polar orthorhombic ZrO2 (space group Pca2_1) with 6.25% of the cations replaced by Lu and 6.25% by Nb, stress-free, one quasi-random Zr28Lu2Nb2O64 cell by r2SCAN+rVV10 -> effective coordination number of lutetium 6.8, average bond length of Lu 2.229 angstrom, effective coordination number of zirconium 6.7, average bond length of Zr 2.145 angstrom, effective coordination number of niobium 6.4, average bond length of Nb 2.043 angstrom
t-phase HfO2 (space group P42/nmc) with 3.12 cation% Lu and 3.12 cation% Nb, stress-free, one quasi-random Hf30LuNbO64 cell by r2SCAN+rVV10 -> effective coordination number of lutetium 7.5, average bond length of Lu 2.263 angstrom, effective coordination number of hafnium 6.6, average bond length of Hf 2.138 angstrom, effective coordination number of niobium 4.3, average bond length of Nb 1.919 angstrom
t-phase HfO2 (space group P42/nmc) with 3.12 cation% Lu and 3.12 cation% Ta, stress-free, one quasi-random Hf30LuTaO64 cell by r2SCAN+rVV10 -> effective coordination number of lutetium 7.4, average bond length of Lu 2.261 angstrom, effective coordination number of hafnium 6.6, average bond length of Hf 2.135 angstrom, effective coordination number of tantalum 5.1, average bond length of Ta 1.968 angstrom
non-polar orthorhombic Hf0.5Zr0.5O2 (space group Pbcn) co-doped with 3.12 cat.% Lu and 3.12 cat.% Ta, stress-free, one quasi-random Hf15Zr15LuTaO64 cell by r2SCAN+rVV10 -> effective coordination number of lutetium 5.9, average bond length of Lu 2.190 angstrom, effective coordination number of hafnium 5.8, average bond length of Hf 2.080 angstrom, effective coordination number of zirconium 5.8, average bond length of Zr 2.095 angstrom
12-formula-unit anatase TiO2 cell containing 2 Lu_Ti and 1 oxygen vacancy (V_O), lowest arrangement found, stress-free, space group P1 by r2SCAN+rVV10 (remark: not checked against measurements) -> Lu effective coordination number 5.9, max. Lu displacement from ideal site 0.20 angstrom, max. O displacement from ideal site 0.57 angstrom
t-phase ZrO2 (space group P42/nmc) with 6.25 cation% Lu and 6.25 cation% Ta, stress-free, one quasi-random Zr28Lu2Ta2O64 cell by r2SCAN+rVV10 -> effective coordination number of lutetium 7.6, average bond length of Lu 2.275 angstrom, effective coordination number of zirconium 6.7, average bond length of Zr 2.153 angstrom, effective coordination number of tantalum 4.9, average bond length of Ta 1.961 angstrom
Lu-doped tetragonal (P42/nmc) Hf0.5Zr0.5O2 with Lu on 6.25% of cation sites and compensating vacancies on 1.56% of O sites, clamped to the polar phase's (111) plane at +2% biaxial strain, in its own lowest orientation, one quasi-random Hf15Zr15Lu2O63 cell by r2SCAN+rVV10 (remark: the tetragonal cell is distorted, and is tetragonal only on average) -> effective coordination number of lutetium 6.9, average bond length of Lu 2.277 angstrom, effective coordination number of hafnium 6.4, average bond length of Hf 2.126 angstrom, effective coordination number of zirconium 6.7, average bond length of Zr 2.158 angstrom
Lu-doped tetragonal (P42/nmc) Hf0.5Zr0.5O2 with Lu on 6.25% of cation sites and compensating vacancies on 1.56% of O sites, stress-free, one quasi-random Hf15Zr15Lu2O63 cell by r2SCAN+rVV10 -> effective coordination number of lutetium 7.6, average bond length of Lu 2.281 angstrom, effective coordination number of hafnium 6.6, average bond length of Hf 2.138 angstrom, effective coordination number of zirconium 6.9, average bond length of Zr 2.161 angstrom